Simulation summary

hydroxylated (101) face of α-cristobalite SiO2 with 4.9 OH nm⁻² present as single silanols, band of the O-H stretch of OH bonded to Zr (the 3rd highest in wavenumber of 3 such; one mode per cell) at the reacting site before the step Zr-O-H* + HfCl4 → Zr-O-HfCl3* + HCl (earlier: ZrCl4 binds at O-H and loses Cl as HCl, then H2O replaces the grafted group's Cl with OH, releasing HCl (three times)), computational cell 1.6 nm² in area / r2SCAN+rVV10 (remark: not checked against measurements) / IR intensity per cell with the field normal to the surface 18 km/mol
β-Si3N4(0001) with surface densities of 6.0 nm⁻² for NH2 and 6.0 nm⁻² for NH, band of the symmetric N-H stretch of weakly hydrogen-bonded NH2 bonded to Si (one mode per cell) at the reacting site after the step N-H* + N-HfCl3* → (N)2HfCl2* + HCl (earlier: HfCl4 binds at N-H and loses Cl as HCl), computational cell 1.5 nm² in area / r2SCAN+rVV10 (remark: not checked against measurements; the product may have lower forms) / IR intensity per cell with the field normal to the surface 1.8 km/mol